DFT results

Stillinger-Weber (force field) run on Cd3 S1 Se5 Zn3 [Cm, no. 8] (remark: without LO-TO splitting) finished: highest-frequency Γ mode without LO–TO splitting = 367 1/cm
non-SCC DFTB (tight binding) run on keatite (silica), [001] axis strained uniaxially by -1.5% finished: total energy per atom referenced to zero strain = 0.091 meV per atom, axial stress under uniaxial loading (tensile positive) = -0.097 GPa
DFT-r2SCAN run on Cs1 O8 S2 V1 [C2/m, no. 12] finished: avg. NN distance at the Cs site (10 neighbors) = 3.214 angstrom
revTPSS run on Ba2 I1 K1 O6 [R-3, no. 148] finished: harmonic mean of the directional hole effective masses = 2.397 m0, 50th-percentile optical transition energy = 9.613 eV
r2SCAN+D4 run on C11H13ClN2O [P-1], +0.5% uniaxial strain along [100] (remark: doubtful) finished: CBM effective mass = 5.23 m0
PET-OMAD-S (machine-learned potential) run on B1 Mg2 N3 Zn1 [P63/mmc, no. 194] finished: compression modulus = 115 GPa
DFT-PBEsol run on Cs1 O4 Rb2 Re1 [P-42c, no. 112] finished: D_calc = 5.326 g/cc, mean nearest-neighbour distance = 2.213 angstrom, unit-cell parameter a = 6.492 angstrom, lattice parameter c = 8.196 angstrom
DFT-r2SCAN run on Cs1 K1 Na1 P1 [P-3m1, no. 164] finished: theoretical energy band gap = 0.76 eV